First-principles data

B5N3PAs [Imm2] / HSE06 / calculated minimum direct band gap 1.306 eV
LuSeCl [Pmmn, No. 59] / LMBJ / calculated minimum direct band gap 3.464 eV
LiO₂Br [P4₂/ncm, No. 138], -2.4% (001) biaxial strain / HSE06+D3 / calculated minimum direct band gap 3.058 eV
K₂CN₂ [I4/mmm, No. 139] / DD-r2SCANH / calculated minimum direct band gap 5.449 eV